DFT results

1. tetragonal ZrFePdSi2 [I-4m2]: DFT (PBE) cell parameter a 3.859 Å, c-axis length 9.967 Å, calculated density 6.927 g cm⁻³, average nearest-neighbor distance 2.461 Å
2. monoclinic Sn3GeSi2N8 [Pm], ε_biax = -0.75% in the (100) plane: r2SCAN meta-GGA cell parameter a 8.142 Å, unit-cell parameter b 3.151 Å, c-axis length 8.280 Å, calculated density 5.301 g cm⁻³, average nearest-neighbor distance 1.838 Å, minimum first-shell coordination distance d_min of Ge 1.826 Å
3. Mn3PtNi8 [P4/mmm], +3.6% biaxial strain in the (001) plane: DFT (PBE) cell parameter a 3.760 Å, c-axis length 10.32 Å, calculated density 9.439 g cm⁻³, average nearest-neighbor distance 2.531 Å, minimum first-shell coordination distance d_min of Ni 2.514 Å, first-shell Ni bond distance (max.) 2.659 Å
4. monoclinic ordered CoGe0.5Si0.5 [P21], ε_biax = +0.5% in the (001) plane: DFT (PBEsol) cell parameter a 4.507 Å, unit-cell parameter b 4.509 Å, c-axis length 4.476 Å, calculated density 7.981 g cm⁻³, average nearest-neighbor distance 2.329 Å, minimum first-shell coordination distance d_min of Si 2.309 Å